Calculated properties

RbKCd$_{2}$Cl$_{4}$Br$_{2}$ (I4/mmm, no. 139) by HSE06 → volume 30.2 Å³ per atom